Q: What does PBEsol on HSE06 geometries give for Ge on Al's site next to Li on Al's site in wurtzite AlN (P63mc) (charge 0, spin 1/2, about Cs symmetry, nucleus: N with 3 Al at 1.89 Å and 1 Li at 2.33 Å, with the most spin)?
A: The ¹⁴N isotropic hyperfine coupling constant is 13.6 MHz, the nitrogen-14 anisotropic hyperfine parameter (A∥ − a)/2 is 25.6 MHz, the quadrupolar coupling constant CQ for nitrogen-14 is 3.89 MHz and the spin density integrated over the atom's Voronoi cell is 0.551 electrons.

Q: What does PBEsol on HSE06 geometries give for the fluorine-nitrogen pair (F(O)–N(O)) in sinoite (disilicon dinitride oxide) (charge +1, spin 1/2, about Cs symmetry, nucleus: N with 3 Si at 1.72 to 1.73 Å, 2.76 Å from the atom with the most spin, mean of 2 alike)?
A: The ¹⁴N isotropic hyperfine coupling constant is 1.37 MHz, the nitrogen-14 anisotropic hyperfine parameter (A∥ − a)/2 is 3.01 MHz, the quadrupolar coupling constant CQ for nitrogen-14 is -1.73 MHz and the spin density integrated over the atom's Voronoi cell is 0.055 electrons.

Q: What does DD-PBE0 on HSE06 geometries give for N on O's site next to N on O's site in monoclinic ZrO2 (P21/c) (charge +3, spin 1/2, on the O site with 3 Zr at a mean 2.09 Å and the O site with 3 Zr at a mean 2.09 Å, about C1 symmetry, nucleus: N with 1 N at 1.18 Å and 3 Zr at 2.36 to 2.86 Å, part of the defect and with the most spin, mean of 2 alike)?
A: The ¹⁴N isotropic hyperfine coupling constant is 5.13 MHz, the nitrogen-14 anisotropic hyperfine parameter (A∥ − a)/2 is 21.0 MHz, the quadrupolar coupling constant CQ for nitrogen-14 is 4.11 MHz and the spin density integrated over the atom's Voronoi cell is 0.386 electrons.

Task: estimate the PBEsol on HSE06 geometries result for the nitrogen-phosphorus pair (N(O)–P(Si)) in ZrSiO4 (zirconium silicate) (I41/amd, No. 141) (charge -1, spin 1/2, about C1 symmetry, nucleus: N with 1 P at 1.56 Å and 2 Zr at 2.11 to 2.21 Å, part of the defect, 4.37 Å from the atom with the most spin) (remark: this charge is never the stable one).
Answer: ¹⁴N isotropic hyperfine coupling constant 0.57 MHz, nitrogen-14 anisotropic hyperfine parameter (A∥ − a)/2 0.04 MHz, quadrupolar coupling constant CQ for nitrogen-14 1.30 MHz and spin density integrated over the atom's Voronoi cell 0.001 electrons

Q: What does PBEsol on HSE06 geometries give for technetium on the gallium site in wurtzite gallium nitride (P6_3mc, no. 186) (charge +2, spin 1, about C3v symmetry, nucleus: N with 1 Tc at 1.92 Å and 3 Ga at 2.03 Å, 1.92 Å from the atom with the most spin)?
A: The ¹⁴N isotropic hyperfine coupling constant is -0.78 MHz, the nitrogen-14 anisotropic hyperfine parameter (A∥ − a)/2 is -1.53 MHz, the quadrupolar coupling constant CQ for nitrogen-14 is 0.41 MHz and the spin density integrated over the atom's Voronoi cell is 0.113 electrons.

Task: estimate the r2SCAN on HSE06 geometries result for the tin-nitrogen pair (Sn(Hf)–N(i)) in monoclinic hafnium oxide (P21/c, No. 14) (charge 0, spin 1/2, about C1 symmetry, nucleus: N with 1 O at 1.32 Å, 1 Sn at 2.09 Å and 2 Hf at 2.25 to 2.41 Å, part of the defect and with the most spin) (remark: in a test radical the isotropic part was over 25% off the all-electron value).
Answer: ¹⁴N isotropic hyperfine coupling constant 32.5 MHz and nitrogen-14 anisotropic hyperfine parameter (A∥ − a)/2 28.9 MHz

Task: estimate the PBEsol on HSE06 geometries result for the carbon-oxygen pair (C(N)–O(N)) in h-boron nitride (P63/mmc, No. 194) (at the measured lattice, charge +1, spin 1/2, about Cs symmetry, nucleus: N with 3 B at 1.43 to 1.46 Å, 2.53 Å from the atom with the most spin).
Answer: ¹⁴N isotropic hyperfine coupling constant 0.25 MHz, nitrogen-14 anisotropic hyperfine parameter (A∥ − a)/2 1.53 MHz, quadrupolar coupling constant CQ for nitrogen-14 -0.54 MHz and spin density integrated over the atom's Voronoi cell 0.030 electrons

Q: What does DD-PBE0 on HSE06 geometries give for N on O's site next to N on O's site in HfZrO4 (Pc) (polar orthorhombic phase, Hf and Zr in alternate (001) planes, charge -1, spin 1/2, on the O site with 2 Hf and 1 Zr at a mean 2.11 Å and the O site with 2 Hf and 2 Zr at a mean 2.19 Å, about C1 symmetry, nucleus: N with 2 Zr at 2.09 to 2.20 Å and 2 Hf at 2.11 to 2.18 Å, part of the defect, 2.84 Å from the atom with the most spin) (remark: this charge is never the stable one)?
A: The ¹⁴N isotropic hyperfine coupling constant is 6.08 MHz, the nitrogen-14 anisotropic hyperfine parameter (A∥ − a)/2 is 3.59 MHz, the quadrupolar coupling constant CQ for nitrogen-14 is -1.01 MHz and the spin density integrated over the atom's Voronoi cell is 0.067 electrons.

Task: estimate the HSE06 hybrid DFT result for a rhenium-on-silicon substitution (Re(Si)) in beta-silicon nitride (charge +2, spin 1/2, about Cs symmetry, nucleus: N with 2 Si at 1.78 to 1.80 Å and 1 Re at 1.84 Å, 1.84 Å from the atom with the most spin, mean of 2 alike).
Answer: ¹⁴N isotropic hyperfine coupling constant -4.12 MHz, nitrogen-14 anisotropic hyperfine parameter (A∥ − a)/2 1.98 MHz, quadrupolar coupling constant CQ for nitrogen-14 0.71 MHz, electric field gradient asymmetry parameter 0.65, spin density integrated over the atom's Voronoi cell 0.018 electrons and integrated s spin density inside the atomic PAW sphere -0.002 electrons

Task: estimate the PBEsol on HSE06 geometries result for the hafnium-nitrogen pair (Hf(Ge)–N(O)) in alpha-quartz germanium dioxide (charge +1, spin 1, about C1 symmetry, nucleus: N with 1 Ge at 1.90 Å and 1 Hf at 2.35 Å, part of the defect and with the most spin).
Answer: ¹⁴N isotropic hyperfine coupling constant 18.0 MHz, nitrogen-14 anisotropic hyperfine parameter (A∥ − a)/2 -20.7 MHz, quadrupolar coupling constant CQ for nitrogen-14 -3.24 MHz and spin density integrated over the atom's Voronoi cell 1.778 electrons

Q: What does r2SCAN on HSE06 geometries give for N on As's site next to Si on Ga's site in zinc-blende GaAs (F-43m) (charge 0, spin 1/2, about Cs symmetry, nucleus: N with 1 Si at 1.83 Å and 3 Ga at 2.14 to 2.16 Å, part of the defect, 1.83 Å from the atom with the most spin) (remark: this charge is never the stable one; probably depends on the cell's size; in a test radical the isotropic part was over 25% off the all-electron value)?
A: The ¹⁴N isotropic hyperfine coupling constant is 157 MHz and the nitrogen-14 anisotropic hyperfine parameter (A∥ − a)/2 is 0.40 MHz.

Q: What does r2SCAN on HSE06 geometries give for the nitrogen-vacancy pair (N(O)–Vac(In)) in cubic indium oxide (charge 0, spin 1, on the In site with 6 O at a mean 2.19 Å, about C1 symmetry, nucleus: N with 1 O at 1.24 Å and 2 In at 2.50 to 2.54 Å, part of the defect and with the most spin) (remark: in a test radical the isotropic part was over 25% off the all-electron value)?
A: The ¹⁴N isotropic hyperfine coupling constant is 37.8 MHz and the nitrogen-14 anisotropic hyperfine parameter (A∥ − a)/2 is -16.6 MHz.

Task: estimate the r2SCAN on HSE06 geometries result for the nitrogen-hydrogen pair (N(O)–H(i)) in periclase (magnesium oxide) (charge +1, spin 1/2, about Cs symmetry, nucleus: N with 1 H at 1.02 Å and 6 Mg at 2.17 to 2.30 Å, part of the defect and with the most spin) (remark: in a test radical the isotropic part was over 25% off the all-electron value).
Answer: ¹⁴N isotropic hyperfine coupling constant 36.6 MHz and nitrogen-14 anisotropic hyperfine parameter (A∥ − a)/2 32.9 MHz

Task: estimate the r2SCAN on HSE06 geometries result for the gallium-nitrogen pair (Ga(Al)–N(O)) in θ-alumina (charge 0, spin 1/2, on the Al site with 4 O at a mean 1.77 Å and the O site with 3 Al at a mean 1.79 Å, about C1 symmetry, nucleus: N with 2 Al at 1.82 to 1.90 Å and 1 Ga at 1.85 Å, part of the defect and with the most spin) (remark: in a test radical the isotropic part was over 25% off the all-electron value).
Answer: ¹⁴N isotropic hyperfine coupling constant 52.4 MHz and nitrogen-14 anisotropic hyperfine parameter (A∥ − a)/2 40.4 MHz